Calculated properties

Formula, Symmetry, System, Method, Remark, Result
amorphous Al2O3 on amorphous InGaZn4O7, -, "O vacancy with 2 N in place of 2 O beside it (charge +3; spin moment 1 μB; 0.8 Å into the amorphous Al2O3 from the interface; nearest its centre are N at 0.2 Å, N at 1.3 Å and Al at 1.9 Å) in a stack", PBEsol on HSE06 geometries, atoms' shifts narrowly missed their lab check; one small model of the interface; includes a wider rearrangement of the stack; atoms move off their sites, "initial-state shift in the 1s binding energy of one oxygen atom caused by the defect centered 3.3 Å away 0.80 eV; initial-state shift in the 1s binding energy of one oxygen atom caused by the defect centered 3.4 Å away 0.31 eV; initial-state shift in the 1s binding energy of one oxygen atom caused by the defect centered 3.5 Å away 0.69 eV; initial-state shift in the 1s binding energy of one oxygen atom caused by the defect centered 3.6 Å away 0.76 eV; defect-induced chemical shift of the oxygen 1s binding energy (initial state, one atom, lower-valued of 2 environments at 3.7 Å from the defect centre) 0.61 eV; initial-state O 1s core-level shift (CLS) in binding energy due to the defect for a single atom at 3.7 Å from its centre (higher in value of 2 inequivalent sites there) 0.93 eV"
alpha-Al2O3, R-3c, "Y on Al's site next to a vacancy of O, charge +2, atom: Al with 5 O at 1.76 to 1.93 Å, 2.2 Å from the defect", HSE06 ΔSCF on r²SCAN geometries, "such values missed their lab check, which had only other elements", Al 2p BE shift vs. pristine crystal 0.90 eV
gas-phase ion-pair formation e⁻ + ReO(NMe2) → ReO⁻ + NMe2⁺ (rearranged) + e⁻, -, -, B2GP-PLYP-D3(BJ)//ωB97X-D3(BJ), not checked against measurements, "E_th (thermochemical, 0 K) 8.36 eV"
α-quartz GeO2, -, "interstitial vanadium atom, in the lowest-energy configuration along its migration path", HSE06, a rival form or path lies close; the supercell may bias an open shell's anisotropy; not checked against measurements, "lowest principal elastic dipole moment at charge +2 and E_F = E_v (positive sign: defect expands the lattice) -1.0 eV; intermediate principal component of the defect elastic dipole in charge state +2, Fermi energy at the valence-band maximum, positive for a defect that expands the host 1.9 eV; highest principal component of the elastic dipole tensor, P_max (charge state +2, Fermi level at the valence band maximum, positive for expansion of the host) 4.2 eV"
clean AlN(000-1)-(2×2) with Al adatoms, -, "reaction InCH3(g) → InCH3* (adsorption of a growth species), surface cell area 1.00 nm²", rev-vdW-DF2//r²SCAN+rVV10, not checked against measurements; the molecule splits as it adsorbs, E_ad (< 0 for a bound adsorbate) -3.57 eV
"zinc-blende ZnS(110), with one H2S for each top Zn, a third of them split into SH and H", -, "band of the bend of SH bonded to three Zn (the higher in wavenumber of 2 such; one mode per cell) at the reacting site after the step S-H* + HfCl4 → S-HfCl3* + HCl, 1.2 nm² cell", r²SCAN+rVV10, not checked against measurements; the product may have lower forms, IR intensity per cell with the field normal to the surface 1.3 km/mol
amorphous oxide with a metal composition of In:Ga:Zn = 1:1:4, -, "Zn atom (neighbours O at 1.85, 1.86 and 2.01 Å; nearest metal Zn at 2.86 Å; 2.15 Å from the defect) at an O vacancy (charge +2; the missing O was bonded to 1 In and 3 Zn; nearest metals Zn at 1.8 Å, Zn at 2.0 Å, Zn at 2.2 Å, In at 2.4 Å and Ga at 3.5 Å)", HSE06 ΔSCF on r²SCAN geometries, "not checked against measurements; a learned potential made the glass; without the cell's charged background, about 0.2 eV higher per unit of positive charge", Zn 2p XPS binding energy shift vs. the mean over Zn atoms in the defect-free film 0.68 eV
amorphous oxide with a metal composition of In:Ga:Zn = 2:3:1, -, "Ga atom (bonded to 4 O; 3.61 Å from the defect) at an O vacancy holding two H (charge 0; as two H on metals; the missing O was bonded to 1 In and 2 Ga; nearest metals In at 1.9 Å, Ga at 2.0 Å, Ga at 2.5 Å, Ga at 3.2 Å and Ga at 3.6 Å)", r2SCAN, such values missed their lab check; a learned potential made the glass; includes a lasting rearrangement of the glass, C_Q (e²qQ/h) of ⁷¹Ga -15.2 MHz; asymmetry η_Q of the quadrupole coupling tensor 0.37
gas-phase protolysis Pt(CH3)3Cp + HCOOH → Pt(HCOO)(CH3)3 + CpH, -, -, transition-state theory with Eckart tunneling on PW6B95-D3(BJ)//ωB97X-D3(BJ), "the same calculation in ωB97M-V missed its lab check on rates; part of the path wasn't followed, so the barrier may be higher", log10 of the bimolecular rate constant in cm³/(molecule·s) at 100 °C (high-pressure limit) -26.0; log10 of the bimolecular rate constant in cm³/(molecule·s) at 200 °C (high-pressure limit) -23.8; log10 of the bimolecular rate constant in cm³/(molecule·s) at 300 °C (high-pressure limit) -22.3; log10 of the bimolecular rate constant in cm³/(molecule·s) at 400 °C (high-pressure limit) -21.2
OH/NH-terminated β-Si3N4(0001) with 6.0 OH nm⁻² and 6.0 NH nm⁻², -, "C atom (in C12H33N4Zr; bonded to 3 H and C; C-C 1.51 Å) of reacted Zr(NEtMe)4 (turned into C12H33N4Zr (with H from the slab, on O)), at a coverage of 0.67/nm²", HSE06 ΔSCF on r²SCAN+rVV10 geometries, "its lab check passed, but had no case like this; the surface is metastable, as it has a lower form; other products may be lower", "E_B(C 1s) (adsorbate-free surface E_vac = 0, calibrated to one experimental line) 290.67 eV"
a single Re adatom on Ir(111), -, -, transition-state theory on r²SCAN+rVV10, this method missed its lab check on barriers, "rate constant k_hop(25 °C) per path, easiest direction 77 s⁻¹; rate constant k_hop(100 °C) per path, easiest direction 12000 s⁻¹; rate constant k_hop(250 °C) per path, easiest direction 3.5e+06 s⁻¹; rate constant k_hop(400 °C) per path, easiest direction 8.2e+07 s⁻¹"
otherwise clean Si(001)-2×1 with one C atom replacing the atom at the nearest equivalent top site not bonded to the site, -, "reaction PH2* → PH* + H* (decomposition of an adsorbed fragment; the group's H moves to a surface Si atom that is two bonds from its site) at the two atoms of one dimer (Si-PH2 and Si-H), surface cell area 2.36 nm²", rev-vdW-DF2//r²SCAN+rVV10, not checked against measurements; a bare dimer is flat rather than buckled in some state; its electronic state is in doubt, reaction energy (negative = exothermic) 0.41 eV
the reaction SiH3Cl* → SiH3* + Cl* on Ni/Si-terminated NiSi(111) precovered with 1.9 acac per nm², -, "1.54 nm² cell, acac: acetylacetonate", optB88-vdW//rev-vdW-DF2, the same calculation in rev-vdW-DF2 missed its lab check on clean surfaces' barriers; getting through the layer probably has a higher barrier, "barrier height from the adsorbed reactant to the transition state 0.34 eV; transition-state energy relative to the separately adsorbed products 1.39 eV; apparent activation barrier, referenced to the gas-phase reactant -0.23 eV"
"hydroxylated bixbyite Y2O3(111), with 3.1 bridging OH per nm²", -, "etch step *Y + *OH + HF(g) + HF(g) → *Y-F + HF(g) + H2O(g) (HF turning OH into H2O, with a second HF as the proton's relay), surface unit cell of 1.94 nm²", RPBE//r²SCAN+rVV10, not checked against measurements; a barrierless path may exist; a higher saddle may lie on the way; the product is barely a minimum; the saddle covers only a later part of the step; the saddle covers only part of the step; the saddle may be that of another motion, "E_a,rev (from the adsorbed products) 0.03 eV"
amorphous indium zinc oxide with an atomic In:Zn ratio of 1:2, -, "O atom (of a hydroxyl; neighbours Zn at 2.02 Å (which has 4 O), In at 2.15 Å (6 O), In at 2.26 Å (6 O); H at 1.003 Å; 1.0 Å from the defect) at interstitial H (charge +1; as a hydroxyl; nearest metals Zn at 2.2 Å, Zn at 2.5 Å, In at 2.6 Å, In at 2.6 Å and In at 2.8 Å)", LAK ΔSCF on r²SCAN geometries, "a learned potential made the glass; without the cell's charged background, about 0.2 eV higher per unit of positive charge", O 1s XPS binding energy shift vs. the mean over O atoms in the defect-free film 1.34 eV
"hydroxylated α-cristobalite SiO2(101) (single silanols, 4.9 OH/nm²)", -, "gain peak (mostly the antisymmetric C-H stretch of CH3 bonded to N; the lower in wavenumber of 2 such) in the infrared difference spectrum (after less before, reacting groups only, field normal to the surface, 20 cm-1 line width) of the step Hf-O-H* + Zr(NMe2)4 → Hf-O-Zr(NMe2)3* + HNMe2 (earlier: HfCl4 binds at O-H and loses Cl as HCl, then H2O replaces the grafted group's Cl with OH, releasing HCl (three times)), 1.6 nm² supercell", r²SCAN+rVV10, not checked against measurements; the product may have lower forms, infrared intensity per cell of a single line as high as the gain peak 56 km/mol
CH3CH(CH3)OH(ads) → CH3CH(CH2)OH(ads) + H(ads) on Mo(110) at a PhEt precoverage of 1.7 nm⁻², -, "1.75 nm² cell, PhEt: ethylbenzene", harmonic transition-state theory on r²SCAN+rVV10//rev-vdW-DF2, "the same calculation in rev-vdW-DF2 missed its lab check on clean surfaces' barriers; the search may have missed a lower arrangement of the layer; may be too fast, as any rise to the separated fragments isn't counted", log10 k_f(200 °C) in s⁻¹ 5.9; log10 k_f(300 °C) in s⁻¹ 7.1; log10 k_f(400 °C) in s⁻¹ 8.0
wurtzite ZnO alloyed with Cd at 8.33% of the cation sites, -, "biaxially strained (-2%) (0001) film, single Zn44Cd4O48 SQS, coherent polarization reversal through the layered hexagonal phase", r²SCAN+rVV10, -, volume per cation site at the transition state 23.64 Å3; c/a ratio at the transition state 1.679; calculated electronic band gap (at the transition state) 1.0 eV
ruthenium substituting for Al at the Σ3 (112)[1-10] symmetric tilt grain boundary in L1₂ Al3Sc, -, solute concentration per unit boundary area: 0.61 nm⁻², PBEsol + Landauer transport, the same calculation in r2SCAN missed its lab check on pure metals' clean boundaries; may not be converged, solute-induced increase in specific grain boundary resistance 0.21 fΩ m²; area-normalized resistance 1.95 fΩ m²; mean reflection coefficient for electrons 52.4 %; G/A (Landauer) 0.2688 ×10¹⁵ S/m²
amorphous oxide with a metal composition of In:Ga:Zn = 1:4:1, -, "O atom (bonded to 1 In, 2 Ga and 1 Zn; 3.48 Å from the defect) at interstitial H (charge -1; as a hydroxyl; nearest metals Ga at 2.5 Å, Zn at 2.7 Å, In at 2.7 Å, Ga at 3.0 Å and In at 3.0 Å)", LAK on r²SCAN geometries, "such values missed their lab check; a learned potential made the glass; it may ionize in a larger cell; metals trap two of the electrons, and in HSE06 such forms are almost never as stable as charge +1; includes a lasting rearrangement of the glass", ¹⁷O quadrupole coupling C_Q (eQV_zz/h) 3.02 MHz
gaseous PHMe, -, name: hydrido(methyl)phosphorus, binary-encounter-Bethe (BEB) theory on G0W0 levels//ωB97X-D3(BJ), not checked against measurements, ⟨σ_ion v⟩ for Maxwellian electrons at kT_e = 2 eV 3e-16 m³/s; ⟨σ_ion v⟩ for Maxwellian electrons at kT_e = 3 eV 2.2e-15 m³/s; ⟨σ_ion v⟩ for Maxwellian electrons at kT_e = 5 eV 1.3e-14 m³/s; ⟨σ_ion v⟩ for Maxwellian electrons at kT_e = 10 eV 6e-14 m³/s
ZrSiO4, #141, "Si vacancy, total spin moment of 1 μB in the -1 charge state and 0 μB in the -2 charge state, with a metastable structure in the -2 charge state", r2SCAN, one charge is never the lowest (negative U); such values missed their lab check, "Franck–Condon energy E_FC in final charge state -1, from the ground-state geometry of initial charge state -2 1.80 eV; Franck–Condon energy E_FC in final charge state -2, from the ground-state geometry of initial charge state -1 1.69 eV"
"AlEt3 adsorbed on hydroxylated bixbyite In2O3(111), with 3.4 bridging OH per nm²", -, "adsorbed without dissociation, 0.56/nm²", r²SCAN+rVV10, "not checked against measurements; counts from the monomer, though the vapour can be largely dimers; at best metastable, as a reacted form is lower in r2SCAN+rVV10", "adsorption energy, defined as E(adsorbate/surface) − E(surface) − E(free adsorbate) -2.29 eV"
initially clean Pd(100) after adsorption of 19.8 Cl atoms per nm², -, "removal of one surface atom as PdCl2(g), surface unit cell of 1.21 nm²", RPBE//r²SCAN+rVV10, "not checked against measurements; a rebuilt layer, which a real surface needn't reach; an upper bound; its electronic state is in doubt; r2SCAN+rVV10's magnetism here may be an artefact", "energy required for removal at the least strongly held site found, any ligands being taken from the surface 1.58 eV"
fluorite CaF2, -, "Y at the Ca position, total spin moment of 1 μB in the 0 charge state and 0 μB in the -1 charge state, with a metastable structure in the 0 charge state", DD-r²SCAN, one charge is never the lowest (negative U); a lower electronic state was found; such values missed their lab check, "classical (Franck-Condon) emission energy for radiative electron capture at charge 0 0.40 eV; vertical photoionization energy for electron emission from charge state -1 3.33 eV; vertical optical emission energy, defect to valence band, charge -1 before capture 9.43 eV; vertical absorption energy for exciting a valence band electron to the defect at charge 0 12.37 eV"
2H-WSe2 (P63/mmc) with Ge on 2.08% of the Se sites (6.7×10²⁰ cm⁻³), -, "bulk layered crystal, periodic array of neutral dopants, at the undoped r2SCAN+rVV10 lattice, no spin-orbit coupling", r²SCAN on r²SCAN+rVV10 geometries, not checked against measurements, dopant-induced shift of the lowest CBM sublevel -0.050 eV; unfolding weight of the lowest-energy CBM sublevel 32 %; dopant-induced shift of the second-lowest CBM sublevel 0.034 eV; spectral weight of the second-lowest sublevel of the split CBM 54 %
baddeleyite-type HfO2, -, "Ti at the Hf position adjacent to an interstitial F atom, charge -2, spin 1/2, about C1 symmetry, nucleus: Hf with 7 O at 2.01 to 2.32 Å, 3.72 Å from the atom with the most spin", HSE06, hardly checked against measurements for such a metal; the isotropic part lacks core polarization, ¹⁷⁷Hf principal hyperfine coupling constant (smallest in magnitude) 7.85 MHz; principal component of A(¹⁷⁷Hf) with the second-largest magnitude 8.07 MHz; hafnium-177 hyperfine interaction tensor eigenvalue farthest from zero 9.41 MHz
gaseous ZnH(hmds), -, name: (bis(trimethylsilyl)amido)hydridozinc, binary-encounter-Bethe (BEB) theory on G0W0 levels//ωB97X-D3(BJ), this method missed its lab check, peak electron-impact total ionization cross section (TICS) 31.2 Å²
trigonal YOF, -, Re at the Y position, DD-RSH-CAM, "spin-orbit coupling matters here, and is left out; less sure for a partly filled d or f shell; the host's gap may be too wide", E(-2/-3) - E_VBM 7.32 eV; E_CBM - E(-2/-3) 1.20 eV
"clean Si(001)-2×1, strained by +1.5% in its plane", -, "neutral Pb atom on Si's site, 2.44 nm² cell", r²SCAN+rVV10, this method missed its lab check, "surface-layer segregation energy, referenced to the ninth layer, negative if favourable -1.66 eV; E_seg, 9th → 2nd layer (negative if favorable) -0.46 eV; E(layer 3, between dimer rows) − E(layer 9) -0.45 eV; energy change on moving the atom from the ninth to the fourth layer, between dimer rows -0.33 eV; E_seg, 9th → 4th layer, under a dimer row (negative if favorable) 0.10 eV; E(layer 6) − E(layer 9) -0.03 eV"
clean Si0.75Ge0.25(001)-2×1 slab, -, "band of the antisymmetric Si-H stretch of SiH3 bonded to Si (one mode per cell) at the reacting site after the step SiH4(g) → SiH3* + H* (at the two atoms of one dimer (bare Si and bare Si)), 2.4 nm² supercell", PBEsol, not checked against measurements; the product may have lower forms, IR intensity per cell with the field normal to the surface 0.6 km/mol
"reaction intermediate of MoOF4 + BCl3 → MoOClF3 + BCl2F (ligand exchange, gas phase)", -, "S = 0, new bonds formed and old bonds not yet broken", ωB97X-D3(BJ), -, distance between the Mo and F atoms whose bond is broken in the reaction 2.08 Å; Mayer bond order for the molybdenum–fluorine bond that undergoes cleavage in the reaction 0.38; distance between the B and Cl atoms whose bond is broken in the reaction 1.93 Å; Mayer bond order for the boron–chlorine bond that undergoes cleavage in the reaction 0.82; r_Mo–Cl (bond formed during the reaction) 2.63 Å; molybdenum-chlorine bond order from Mayer analysis for the bond that the reaction forms 0.54